First-principles data

UBC [Cmcm, #63] / DFT (r2SCAN) / density of electronic states at εF 0.73 per eV per atom
La4Zn5Ge6 [Cmc21] / DFT (r2SCAN) / density of electronic states at εF 0.096 per eV per atom